First-principles data

Formula  Case  Method  HOMO eigenvalue at an interatomic distance of 1.6 Å [eV]  HOMO eigenvalue at an interatomic distance of 1.8 Å [eV]  HOMO eigenvalue at an interatomic distance of 2 Å [eV]  HOMO eigenvalue at an interatomic distance of 2.2 Å [eV]  HOMO eigenvalue at an interatomic distance of 2.4 Å [eV]
pair of neutral Os and Bi atoms in vacuum  in the lowest electronic state located  scalar-relativistic r²SCAN  -4.44  -5.09  -4.70  -4.49  -4.37